{"compound": "LaIrAs2", "space_group": "Cmcm", "system": "Ir-193 Mossbauer data", "method": "r²SCAN", "Ir IS vs. Ir metal [mm/s]": -0.03}
{"compound": "CeRhIrGe2", "space_group": "P4/nmm", "system": "Ir-193 Mossbauer data", "method": "r²SCAN", "Ir IS vs. Ir metal [mm/s]": 0.77}
{"compound": "SrIrIn3Ga", "space_group": "Pmma", "system": "Ir-193 Mossbauer data", "method": "r²SCAN", "Ir IS vs. Ir metal [mm/s]": -0.36}
{"compound": "Hf2TiIrAu2Al3", "space_group": "Amm2", "system": "Ir-193 Mossbauer data", "method": "r²SCAN", "Ir IS vs. Ir metal [mm/s]": 1.48}
{"compound": "IrPt2Cu", "space_group": "Cmmm", "system": "193Ir Mössbauer spectrum", "method": "r²SCAN", "Ir IS vs. Ir metal [mm/s]": -0.15}
{"compound": "Y2TiIr3", "space_group": "P6_3/mmc", "system": "Ir-193 Mossbauer data", "method": "r²SCAN", "Ir IS vs. Ir metal [mm/s]": 1.28}
{"compound": "CaIrZnGa", "space_group": "C2/m", "system": "Ir-193 Mossbauer data", "method": "r²SCAN", "Ir IS vs. Ir metal [mm/s]": 0.27}
{"compound": "Zr4Rh3Ir", "space_group": "I4/mmm", "system": "Ir-193 Mossbauer data", "method": "r²SCAN", "Ir IS vs. Ir metal [mm/s]": 2.15}
{"compound": "TiIrAu", "space_group": "Cmcm", "system": "193Ir Mössbauer spectrum", "method": "r²SCAN", "Ir IS vs. Ir metal [mm/s]": 0.84}
{"compound": "Fe3Ni2Ir", "space_group": "Cmmm", "system": "193Ir Mössbauer spectrum", "method": "r²SCAN", "Ir IS vs. Ir metal [mm/s]": 0.90}
{"compound": "La6CoIr2", "space_group": "P2_1/c", "system": "Ir-193 Mossbauer data", "method": "r²SCAN", "Ir IS vs. Ir metal [mm/s]": 3.04}
{"compound": "ScIr2Al", "space_group": "P4/mmm", "system": "Ir-193 Mossbauer data", "method": "r²SCAN", "Ir IS vs. Ir metal [mm/s]": 0.07}
{"compound": "La3IrPd", "space_group": "C2/m", "system": "Ir-193 Mossbauer data", "method": "r²SCAN", "Ir IS vs. Ir metal [mm/s]": 3.51}
{"compound": "LiGd2IrO6", "space_group": "P2_1/c", "system": "Ir-193 Mossbauer data", "method": "r²SCAN", "Ir IS vs. Ir metal [mm/s]": 0.04}
{"compound": "MgIrIn", "space_group": "P4_2/mmc", "system": "Ir-193 Mossbauer data", "method": "r²SCAN", "Ir IS vs. Ir metal [mm/s]": -0.47}
{"compound": "IrPd8Pt2", "space_group": "C2/m", "system": "193Ir Mössbauer spectrum", "method": "r²SCAN", "Ir IS vs. Ir metal [mm/s]": 0.01}
{"compound": "ZrIrZn11", "space_group": "C2/m", "system": "Ir-193 Mossbauer data", "method": "r²SCAN", "Ir IS vs. Ir metal [mm/s]": -0.46}
{"compound": "CrIrBr6", "space_group": "C2", "system": "Ir-193 Mossbauer data", "method": "r2SCAN+rVV10", "Ir IS vs. Ir metal [mm/s]": -1.87}
{"compound": "LaIrPdSi2", "space_group": "I-4m2", "system": "Ir-193 Mossbauer data", "method": "r²SCAN", "Ir IS vs. Ir metal [mm/s]": 0.05}
{"compound": "Ir2MoGa", "space_group": "P4/mmm", "system": "Ir-193 Mossbauer data", "method": "r²SCAN", "Ir IS vs. Ir metal [mm/s]": 0.24}
{"compound": "Ba3Ir4Ga4", "space_group": "I-43m", "system": "193Ir Mössbauer spectrum", "method": "r²SCAN", "Ir IS vs. Ir metal [mm/s]": -0.01}
{"compound": "LaYIr2Ge4", "space_group": "Immm", "system": "Ir-193 Mossbauer data", "method": "r²SCAN", "Ir IS vs. Ir metal [mm/s]": 0.17}
{"compound": "MgIrO4", "space_group": "Pnc2", "system": "Ir-193 Mossbauer data", "method": "r²SCAN", "Ir IS vs. Ir metal [mm/s]": 0.50}
{"compound": "La2IrAgZn", "space_group": "P2_1/m", "system": "Ir-193 Mossbauer data", "method": "r²SCAN", "Ir IS vs. Ir metal [mm/s]": 2.30}